First-principles data

crystal, space group, theory, work function [eV]
BaCu3Sb2 (20-5), C2/m, r2SCAN meta-GGA, 2.94